[PBEsol] PbGe2SiO8 (P3m1): wavenumber of the lowest-lying optical phonon at the Brillouin zone centre (negative if imaginary) = -175.6 1/cm
[PET-OMAD-S (machine-learned potential)] CdSnSSe (Pmm2): wavenumber of the lowest-lying optical phonon at the Brillouin zone centre (negative if imaginary) = 15.41 1/cm
[PBE] B2 AuMg (Pm-3m), +3.6% uniaxial strain along [001]: wavenumber of the lowest-lying optical phonon at the Brillouin zone centre (negative if imaginary) = 184.5 1/cm
[AM05] zinc-blende SiGe (F-43m), +3.38% shear deformation between [110] and [001]: wavenumber of the lowest-lying optical phonon at the Brillouin zone centre (negative if imaginary) = 405.6 1/cm
[PBE] TaMo (Cmmm), +2.4% shear deformation between [100] and [010]: wavenumber of the lowest-lying optical phonon at the Brillouin zone centre (negative if imaginary) = 166.6 1/cm
[PBE+D3(BJ)] calcium hydride bromide (P4/nmm), (001) plane strained biaxially by +2%, remaining dimensions unchanged: wavenumber of the lowest-lying optical phonon at the Brillouin zone centre (negative if imaginary) = 79.87 1/cm
[PBEsol] SnSiGe2 (I-42d), biaxial ε∥ = -2%, (001) plane: wavenumber of the lowest-lying optical phonon at the Brillouin zone centre (negative if imaginary) = 59.11 1/cm
[PBEsol] hexagonal rhenium diboride (P63/mmc), -1% strain applied along the [1-100] axis: wavenumber of the lowest-lying optical phonon at the Brillouin zone centre (negative if imaginary) = 152.2 1/cm
[PBEsol] NiRu (P4/mmm): wavenumber of the lowest-lying optical phonon at the Brillouin zone centre (negative if imaginary) = 186.1 1/cm
[SevenNet-l3i5 (machine-learned potential)] anatase hafnium(IV) oxide: wavenumber of the lowest-lying optical phonon at the Brillouin zone centre (negative if imaginary) = 111.8 1/cm
[PET-MAD-S 1.6 (machine-learned potential)] Pb2SnS2Se (Imm2): wavenumber of the lowest-lying optical phonon at the Brillouin zone centre (negative if imaginary) = -122.6 1/cm
[LDA] Ga4PN3 (P-43m), under an applied pressure of 15 GPa: wavenumber of the lowest-lying optical phonon at the Brillouin zone centre (negative if imaginary) = 147.2 1/cm
[PBEsol] GaAl5N3P3 (P3m1): wavenumber of the lowest-lying optical phonon at the Brillouin zone centre (negative if imaginary) = 59.30 1/cm
[PBEsol] ScIn3N4 (Pm-3m), biaxial ε∥ = -1.5%, (001) plane: wavenumber of the lowest-lying optical phonon at the Brillouin zone centre (negative if imaginary) = 110.1 1/cm
[r2SCAN] niobium monophosphide (I41md): wavenumber of the lowest-lying optical phonon at the Brillouin zone centre (negative if imaginary) = 183.9 1/cm
[PBE] boron subphosphide (R-3m), +1% strain along the [0001] axis, no transverse cell relaxation: wavenumber of the lowest-lying optical phonon at the Brillouin zone centre (negative if imaginary) = 328.2 1/cm, average high-frequency dielectric constant = 7.544, static refractive index n(0) averaged over directions = 2.747, birefringence (ne − no) = 0.004 [experiment: unstrained B6P (R-3m): refractive index 2.8 (at 589 nm, in the basal plane, 300 K)]
[SevenNet-l3i5 (machine-learned potential)] Fe5Ni3 (Cmmm): wavenumber of the lowest-lying optical phonon at the Brillouin zone centre (negative if imaginary) = 77.86 1/cm
[PBEsol] Mg3ZnO4 (Cmmm), -2.4% strain along the [010] axis, no transverse cell relaxation: wavenumber of the lowest-lying optical phonon at the Brillouin zone centre (negative if imaginary) = 158.1 1/cm
[PET-OMat-S (machine-learned potential)] HMnSe2 (Cmcm): wavenumber of the lowest-lying optical phonon at the Brillouin zone centre (negative if imaginary) = -704.0 1/cm
[SevenNet-l3i5 (machine-learned potential)] anatase TiO2 (I41/amd), -2% biaxial strain in the (100) plane: wavenumber of the lowest-lying optical phonon at the Brillouin zone centre (negative if imaginary) = 76.75 1/cm
[PBE] AgCuCl2 (P3m1), biaxial ε∥ = +1.2%, (0001) plane: wavenumber of the lowest-lying optical phonon at the Brillouin zone centre (negative if imaginary) = 23.81 1/cm
[PBEsol] PbHgSeTe (R3m): wavenumber of the lowest-lying optical phonon at the Brillouin zone centre (negative if imaginary) = 53.06 1/cm
[PBE+D3] α-BeCl2 (Ibam): wavenumber of the lowest-lying optical phonon at the Brillouin zone centre (negative if imaginary) = 61.23 1/cm, average high-frequency dielectric constant = 2.575
[MACE-MPA-0 (machine-learned potential)] Co3Pt2 (C2/m): wavenumber of the lowest-lying optical phonon at the Brillouin zone centre (negative if imaginary) = 119.0 1/cm
[PET-OMAD-S+D3(BJ) (machine-learned potential)] BiSbSe3 (R3m), biaxial ε∥ = -0.5%, (0001) plane: wavenumber of the lowest-lying optical phonon at the Brillouin zone centre (negative if imaginary) = 50.94 1/cm
[PBEsol] VMoN2 (P-3m1), (0001) plane strained biaxially by +3%, remaining dimensions unchanged: wavenumber of the lowest-lying optical phonon at the Brillouin zone centre (negative if imaginary) = 211.8 1/cm
[SevenNet-l3i5 (machine-learned potential)] Sn3SiC4 (P-43m): wavenumber of the lowest-lying optical phonon at the Brillouin zone centre (negative if imaginary) = 130.3 1/cm
[SevenNet-0 (machine-learned potential)] In2SeS, 2D sheet, -2% equibiaxial in-plane strain: wavenumber of the lowest-lying optical phonon at the Brillouin zone centre (negative if imaginary) = 31.06 1/cm
[PET-MAD-S 1.6 (machine-learned potential)] InAlAsSb (Pmm2), biaxial ε∥ = +2.4%, (001) plane: wavenumber of the lowest-lying optical phonon at the Brillouin zone centre (negative if imaginary) = 62.42 1/cm
[PBE+D3(BJ)] CsRbCl2 (P4/mmm): wavenumber of the lowest-lying optical phonon at the Brillouin zone centre (negative if imaginary) = 33.44 1/cm
[MACE-MPA-0+D3(BJ) (machine-learned potential)] Cs2Sn2Cl3Br3 (P-4m2): wavenumber of the lowest-lying optical phonon at the Brillouin zone centre (negative if imaginary) = -59.32 1/cm
[revPBE+D3(BJ)] HgZnSTe (R3m), under an applied pressure of 4 GPa: wavenumber of the lowest-lying optical phonon at the Brillouin zone centre (negative if imaginary) = 34.79 1/cm